First-principles data

We ran HSE06+SOC on LaSe2 (P21/c) and found that its undoped Seebeck coefficient with scattering by density of states (300 K) is -861 μV/K.
We ran HSE06+SOC on inverse perovskite Yb3PbO and found that its undoped Seebeck coefficient with scattering by density of states (300 K) is -48 μV/K, its undoped Seebeck coefficient with scattering by density of states (600 K) is -20 μV/K and its undoped Seebeck coefficient with scattering by density of states (900 K) is -16 μV/K.
When Ag3VSe2S2 (No. 35) is calculated with HSE06+SOC (remark: The electrons are so heavy that they may hop rather than move in bands, which the calculation assumes), the undoped Seebeck coefficient with scattering by density of states (900 K) is 874 μV/K.
When BaLaAgSeS2 (No. 63) is calculated with r2SCAN+SOC, the undoped Seebeck coefficient with scattering by density of states (900 K) is -796 μV/K.
We ran r2SCAN+SOC on LaI3 (Cmcm) and found that its undoped Seebeck coefficient with scattering by density of states (900 K) is 948 μV/K.
We ran HSE06+SOC on CaCuScTe3 (No. 11) and found that its undoped Seebeck coefficient with scattering by density of states (300 K) is 379 μV/K and its undoped Seebeck coefficient with scattering by density of states (600 K) is -5 μV/K.
We ran HSE06+SOC on Sr2MgP2 (No. 36) and found that its undoped Seebeck coefficient with scattering by density of states (900 K) is -1013 μV/K.
When alpha-ZrNI (No. 59) is calculated with HSE06+SOC, the undoped Seebeck coefficient with scattering by density of states (900 K) is -328 μV/K.
When Ba4BiPO (No. 107) is calculated with HSE06+SOC, the undoped Seebeck coefficient with scattering by density of states (300 K) is -216 μV/K.
We ran r2SCAN+SOC on Ag2PbGeS4 (No. 40) (remark: The undoped crystal's own electrons and holes change the coefficient by 10 μV/K or more up to 10¹⁸ per cm³ at 900 K, and the second set's often at heavier doping and lower temperature too. Those values hang on the gap, and on giving electrons and holes the same relaxation time. r2SCAN usually makes a gap too narrow) and found that its undoped Seebeck coefficient with scattering by density of states (600 K) is 27 μV/K.
We ran r2SCAN+SOC on Ca4SbPO (No. 107) and found that its undoped Seebeck coefficient with scattering by density of states (600 K) is -771 μV/K.
When Ba2Cd2As3 (No. 12) is calculated with r2SCAN+SOC (remark: The undoped crystal's own electrons and holes change the coefficient by 10 μV/K or more up to 10¹⁹ per cm³ at 600 K and up to 10¹⁹ at 900 K, and the second set's often at heavier doping and lower temperature too. Those values hang on the gap, and on giving electrons and holes the same relaxation time. r2SCAN usually makes a gap too narrow. HSE06 gives these bands a gap of 0.65 eV), the undoped Seebeck coefficient with scattering by density of states (300 K) is -424 μV/K and the undoped Seebeck coefficient with scattering by density of states (600 K) is -152 μV/K.
We ran HSE06+SOC on WNiP2 (No. 194) and found that its undoped Seebeck coefficient with scattering by density of states (300 K) is 4 μV/K, its undoped Seebeck coefficient with scattering by density of states (600 K) is 7 μV/K and its undoped Seebeck coefficient with scattering by density of states (900 K) is 10 μV/K.
We ran HSE06+SOC on Li4Ba3Sn8 (No. 12) and found that its undoped Seebeck coefficient with scattering by density of states (300 K) is -2 μV/K and its undoped Seebeck coefficient with scattering by density of states (600 K) is -7 μV/K.
We ran HSE06+SOC on LaSc3S6 (No. 11) and found that its undoped Seebeck coefficient with scattering by density of states (900 K) is 8 μV/K.
We ran r2SCAN+SOC on Mg2Rh5GaB2 (No. 127) (remark: The undoped crystal's own electrons and holes change the coefficient by 10 μV/K or more up to 10²¹ per cm³ at 300 K, up to 10²¹ at 600 K and up to 10²¹ at 900 K, and the second set's often at heavier doping and lower temperature too. Those values hang on the overlap, and on giving electrons and holes the same relaxation time. r2SCAN can close a real gap) and found that its undoped Seebeck coefficient with scattering by density of states (300 K) is 7 μV/K and its undoped Seebeck coefficient with scattering by density of states (600 K) is 12 μV/K.
We ran r2SCAN+SOC on HgAu2F8 (No. 124) and found that its undoped Seebeck coefficient with scattering by density of states (900 K) is -1091 μV/K.
When Sb8Te9 (No. 166) is calculated with r2SCAN+SOC (remark: The undoped crystal's own electrons and holes change the coefficient by 10 μV/K or more up to 10¹⁹ per cm³ at 300 K, up to 10²⁰ at 600 K and up to 10²⁰ at 900 K, and the second set's often at heavier doping and lower temperature too. Those values, of which some even have their sign reversed, hang on the overlap, and on giving electrons and holes the same relaxation time. r2SCAN can close a real gap. HSE06 gives these bands no gap), the undoped Seebeck coefficient with scattering by density of states (900 K) is -17 μV/K.
When Ba3AlSb3 (No. 64) is calculated with r2SCAN+SOC (remark: The undoped crystal's own electrons and holes change the coefficient by 10 μV/K or more up to 10¹⁸ per cm³ at 600 K and up to 10¹⁹ at 900 K, and the second set's often at heavier doping and lower temperature too. Those values hang on the gap, and on giving electrons and holes the same relaxation time. r2SCAN usually makes a gap too narrow. HSE06 gives these bands a gap of 0.80 eV), the undoped Seebeck coefficient with scattering by density of states (300 K) is -304 μV/K.
When VFeRuAl (F-43m) is calculated with HSE06+SOC, the undoped Seebeck coefficient with scattering by density of states (300 K) is -430 μV/K, the undoped Seebeck coefficient with scattering by density of states (600 K) is -347 μV/K and the undoped Seebeck coefficient with scattering by density of states (900 K) is -273 μV/K.
We ran r2SCAN+SOC on ordered Mg0.2Zn0.8Se (No. 156) and found that its undoped Seebeck coefficient with scattering by density of states (900 K) is -1055 μV/K.
When TiGeTe6 (No. 12) is calculated with HSE06+SOC, the undoped Seebeck coefficient with scattering by density of states (600 K) is -57 μV/K and the undoped Seebeck coefficient with scattering by density of states (900 K) is 25 μV/K.
We ran HSE06+SOC on GeSbS (No. 52) and found that its undoped Seebeck coefficient with scattering by density of states (900 K) is -957 μV/K.
We ran HSE06+SOC on Sc2O2Se (No. 194) and found that its undoped Seebeck coefficient with scattering by density of states (900 K) is 326 μV/K.